Calculated properties

v2-sregTM run on HgGeS (P3m1) finished: median of the optical transition energies = 2.905 eV